{"formula": "Ca2Al2O5", "sg": "P-3m1, No. 164", "xc": "r2SCAN", "net spin moment [Bohr magnetons per atom]": 0.0}
{"formula": "MgNiP2O7", "sg": "P2_1, No. 4", "xc": "r2SCAN+U", "net spin moment [Bohr magnetons per atom]": 0.0}
{"formula": "V2CH", "sg": "I4_1/amd, No. 141", "xc": "r2SCAN", "net spin moment [Bohr magnetons per atom]": 0.0}
{"formula": "ScB3C3", "sg": "P-62m, No. 189", "xc": "r2SCAN", "net spin moment [Bohr magnetons per atom]": 0.0}